Simulation summary

cubic perovskite CsPbF3, biaxially strained by +1.5% in the (001) plane, cell otherwise fixed
functional: PBEsol
energy relative to the unstrained structure: 2.637 meV/atom
mean biaxial stress (tension positive): 1.555 GPa

GeTiO4 [F-43m, cubic], -1.5% (001) biaxial strain
functional: r2SCAN
energy relative to the unstrained structure: 2.510 meV/atom
mean biaxial stress (tension positive): -1.095 GPa

antifluorite K2O, +0.8% uniaxial strain parallel to [111]
functional: PET-OMAD-S (machine-learned potential)
energy relative to the unstrained structure: 0.084 meV/atom
uniaxial stress σ (positive in tension): 0.156 GPa

zinc-blende HgSe, -1.2% (111) biaxial strain
functional: PBEsol
energy relative to the unstrained structure: 2.262 meV/atom
mean biaxial stress (tension positive): -1.007 GPa

m-ZrO2, +1.6% (100) biaxial strain
functional: rigid-ion Morse (force field)
energy relative to the unstrained structure: 8.932 meV/atom
mean biaxial stress (tension positive): 7.396 GPa

Sn3SiGe4 [Cm, monoclinic], +1% (001) biaxial strain
functional: PBEsol
energy relative to the unstrained structure: 1.611 meV/atom
mean biaxial stress (tension positive): 0.995 GPa

In2Al3As5 [I-4m2, tetragonal], +2.25% [100]/[001] shear strain
functional: PET-OMat-S+D3(BJ) (machine-learned potential)
energy relative to the unstrained structure: 1.716 meV/atom
shear stress component: 0.974 GPa

La2Cl3Br3 [Pm, monoclinic], +1.8% [010]/[001] shear strain
functional: PBEsol
energy relative to the unstrained structure: 0.714 meV/atom
shear stress component: 0.458 GPa

B2 BeNi, -0.8% (001) biaxial strain
functional: PET-MAD-S 1.6 (machine-learned potential)
energy relative to the unstrained structure: 0.934 meV/atom
mean biaxial stress (tension positive): -2.243 GPa

SnSi2CGe2 [P3m1], -2% biaxial strain in the (0001) plane
functional: LDA
energy relative to the unstrained structure: 11.34 meV/atom
mean biaxial stress (tension positive): -5.038 GPa

wurtzite ZnS [P6_3mc, hexagonal], -1% (0001) biaxial strain
functional: PET-MAD-S 1.6 (machine-learned potential)
energy relative to the unstrained structure: 1.856 meV/atom
mean biaxial stress (tension positive): -1.537 GPa

RuW7 [Im-3m], -1.6% uniaxial strain along [111]
functional: GFN1-xTB (tight binding)
energy relative to the unstrained structure: 5.651 meV/atom
uniaxial stress σ (positive in tension): -7.227 GPa

InGaAl2Sb4 [Pm, monoclinic], -0.5% uniaxial strain parallel to [001]
functional: PBEsol
energy relative to the unstrained structure: 0.173 meV/atom
uniaxial stress σ (positive in tension): -0.351 GPa

Cs3BrI2 [C2/m, monoclinic], +3% (010) biaxial strain
functional: SevenNet-l3i5+D3(BJ) (machine-learned potential)
energy relative to the unstrained structure: 4.788 meV/atom
mean biaxial stress (tension positive): 0.512 GPa

SnSiGe2 [Pm, monoclinic], +1.5% [001]/[010] shear strain
functional: PBE
energy relative to the unstrained structure: 0.635 meV/atom
shear stress component: 0.532 GPa

zinc-blende SiGe [F-43m], +3.38% shear strain between [110] and [001]
functional: PBEsol
energy relative to the unstrained structure: 5.299 meV/atom
shear stress component: 2.365 GPa

AgAlO2 [P6_3/mmc, hexagonal], +1.5% (0001) biaxial strain
functional: SevenNet-l3i5+D3(BJ) (machine-learned potential)
energy relative to the unstrained structure: 5.453 meV/atom
mean biaxial stress (tension positive): 5.075 GPa

Sb2SeTe2, 2D slab, +0.8% equibiaxial in-plane strain
functional: PET-MAD-S 1.6 (machine-learned potential)
energy relative to the unstrained structure: 0.942 meV/atom
mean in-plane stress (σ_xx + σ_yy)/2 (negative in compression): 0.596 N/m

NaCl-type NaH, +1% (001) biaxial strain
functional: r2SCAN
energy relative to the unstrained structure: 0.113 meV/atom
mean biaxial stress (tension positive): 0.541 GPa

lanarkite (Pb2SO5), +1% (001) biaxial strain
functional: PBE
energy relative to the unstrained structure: 0.602 meV/atom
mean biaxial stress (tension positive): 0.691 GPa

Ga2AlP3 [P3m1, trigonal], -2.4% uniaxial strain parallel to [1-100]
functional: PET-OMat-S (machine-learned potential)
energy relative to the unstrained structure: 4.831 meV/atom
uniaxial stress σ (positive in tension): -3.040 GPa

TiSn3S8 [R-3m, rhombohedral], +2% uniaxial strain parallel to [1-100]
functional: r2SCAN
energy relative to the unstrained structure: 1.825 meV/atom
uniaxial stress σ (positive in tension): 1.356 GPa

Ba2SrTi3O9 [Pmm2, orthorhombic], ε = +1% along [100], all other strain components zero
functional: PBE
energy relative to the unstrained structure: 0.982 meV/atom
uniaxial stress σ (positive in tension): 2.563 GPa

LaAlGe [I41md], +1.5% uniaxial strain along [110], other dimensions held
functional: PET-OMat-S (machine-learned potential)
energy relative to the unstrained structure: 2.185 meV/atom
uniaxial stress σ (positive in tension): 1.901 GPa

GeSn2N4 [P2_1/m, monoclinic], -2% uniaxial strain parallel to [001]
functional: AM05
energy relative to the unstrained structure: 1.699 meV/atom
uniaxial stress σ (positive in tension): -1.764 GPa

BaSrZr2O6 [R3m, rhombohedral], biaxially strained by +2.25% in the (0001) plane, cell otherwise fixed
functional: rigid-ion Morse (force field)
remark: doubtful
energy relative to the unstrained structure: 17.90 meV/atom
mean biaxial stress (tension positive): 8.261 GPa

TlGaSeTe [R3m], +2.4% shear strain between [1-100] and [0001]
functional: PBE+D4
remark: doubtful: the cell may not be fully relaxed
energy relative to the unstrained structure: 0.510 meV/atom
shear stress component: 0.362 GPa

TlGaPAs [Pmm2], +0.75% biaxial strain in the (001) plane
functional: PBE
energy relative to the unstrained structure: 0.741 meV/atom
mean biaxial stress (tension positive): 0.612 GPa

CdS [P63mc], -0.75% uniaxial strain along [0001]
functional: Stillinger-Weber (force field)
energy relative to the unstrained structure: 0.488 meV/atom
uniaxial stress σ (positive in tension): -0.842 GPa

SiO2 [P1], +1% biaxial strain in the (001) plane, other dimensions held
functional: Vashishta (force field)
energy relative to the unstrained structure: 0.624 meV/atom
mean biaxial stress (tension positive): 0.584 GPa

Ga6P4SbAs [Pm, monoclinic], -3.6% (001) biaxial strain
functional: PBEsol
energy relative to the unstrained structure: 33.20 meV/atom
mean biaxial stress (tension positive): -7.021 GPa

SnGe3Si12 [R3m, rhombohedral], biaxially strained by +1.5% in the (0001) plane, cell otherwise fixed
functional: PET-MAD-S 1.6 (machine-learned potential)
energy relative to the unstrained structure: 5.754 meV/atom
mean biaxial stress (tension positive): 2.780 GPa